compound & case & functional & remark & singlet–quintet electronic energy gap, E(singlet) − E(quintet) [eV] \\
\hline
gaseous VCpF⁻ & quintet, anion of: (cyclopentadienyl)fluorovanadium & PBE0-D3(BJ)//ωB97X-D3(BJ) & the singlet is spin-contaminated, so the true gap may differ much; a ground state's spin is unsure; the ion is at best metastable & 0.61 \\